Computed values

Co₂Pt, slab model of the (110) surface, film thickness ~7 Å, {100}-oriented with respect to the parent cubic axes, Fe in place of the outermost Co / AM05 / work function φ 4.63 eV
(100) LaGe surface [No. 63], 11.3 Å thick layer / DFT (PBEsol) / work function φ 3.46 eV
CuO2Br [R-3m], (11-20) surface, 9.4 Å film / HSE06 hybrid DFT (remark: doubtful) / work function φ 6.29 eV
(001) HfNb₂Sb surface [No. 63], 5.3 Å thick layer / AM05 / work function φ 3.42 eV
(001) IrAl₃ surface [No. 63], 12.7 Å thick layer / r2SCAN meta-GGA / work function φ 4.35 eV
(100) Ni₃GeSe₄ surface [No. 121], 13.4 Å thick layer / HISS / work function φ 5.22 eV
(110) Nb₂WMo surface [No. 123], 6.8 Å thick layer / r2SCAN meta-GGA / work function φ 4.67 eV
(100) Cu₂NiAsS₄ surface [No. 121], 7.8 Å thick layer / r2SCAN meta-GGA / work function φ 5.21 eV
(001) TiGaAl surface [No. 141], 12.0 Å thick layer / SG4 / work function φ 4.17 eV
(010) Sn₅Se₆ surface [No. 12], 18.4 Å thick layer / r2SCAN meta-GGA / work function φ 4.75 eV
Ca₂Cu₂Ga, slab model of the (100) surface, about 8 Å thick, with magnesium in place of the outermost calcium / DFT (PBEsol) / work function φ 4.20 eV
(101) ZrTa₂Fe₃ surface [No. 123], 11.6 Å thick layer / r2SCAN meta-GGA / work function φ 3.94 eV